Computed values

1. RuNiAl₃ (I4mm), neutral missing Al atom (next to 2 Al, 4 Ni and 4 Ru), 25-atom host supercell: DFT (PBE) density of states N(E) averaged over approximately EF ± 0.4 eV 0.379 states/eV per atom
2. Ta2Mo2CN3 (P3m1), neutral Mo vacancy (site 2 of 2), 32-atom cell: DFT (PBEsol) density of states N(E) averaged over approximately EF ± 0.4 eV 0.383 states/eV per atom
3. Ti2NbTa2C5 (Cm): r2SCAN meta-GGA density of states N(E) averaged over approximately EF ± 0.4 eV 0.297 states/eV per atom
4. HfZr₂Ti₂N₅ (Cm), substitutional C impurity at the N site (next to 1 Hf, 1 Ti and 4 Zr), 1/15 substitution: DFT (PBEsol) density of states N(E) averaged over approximately EF ± 0.4 eV 0.367 states/eV per atom
5. Mg₂Sc (P6₃/mmc), substitutional Cd impurity at the Mg site, 1/16 substitution: DFT (PBEsol) density of states N(E) averaged over approximately EF ± 0.4 eV 1.049 states/eV per atom
6. Ge₂Si₂C (R3m), substitutional Ga impurity at the Si site (site 1 of 4), 25% Ga doping: PBE+D3(BJ) density of states N(E) averaged over approximately EF ± 0.4 eV 0.190 states/eV per atom
7. SnCuO₂, substitutional Sb impurity at the Cu site in a sheet, 11.1% Sb doping: DFT (PBE) density of states N(E) averaged over approximately EF ± 0.4 eV 0.205 states/eV per atom
8. Cd3S2Se (P-3m1): r2SCAN meta-GGA (remark: doubtful: the average over energy may be far from the value at the Fermi level itself, and can even change the other way) density of states N(E) averaged over approximately EF ± 0.4 eV 0.093 states/eV per atom
9. TiPt₃SSe₇ (Pm), neutral Ti antisite on the Se site (site 7 of 7), 24-atom host supercell: PBE+D3(BJ) density of states N(E) averaged over approximately EF ± 0.4 eV 0.301 states/eV per atom
10. TaMoSe₄ (P6̄m2): rev-vdW-DF2 density of states N(E) averaged over approximately EF ± 0.4 eV 0.367 states/eV per atom
11. cubic perovskite BaMoO₃, neutral missing Ba atom, 35-atom host supercell: r2SCAN meta-GGA density of states N(E) averaged over approximately EF ± 0.4 eV 0.364 states/eV per atom
12. NbSnS2Se2 (P3m1), neutral S interstitial, 24-atom cell: DFT-LDA density of states N(E) averaged over approximately EF ± 0.4 eV 0.280 states/eV per atom